[r2SCAN+rVV10] OsBr₃Cl [Cc, no. 9]: effective mass of electrons along the crystallographic c axis = 3.3 m₀, conduction-band effective mass along b = 23 m₀
[r²SCAN] Zr₆CN₅ [C2/m, no. 12]: elastic tensor component C11 = 462 GPa, elastic tensor component C12 = 144 GPa, elastic tensor component C13 = 157 GPa, elastic tensor component C22 = 462 GPa, elastic tensor component C23 = 164 GPa, elastic tensor component C33 = 442 GPa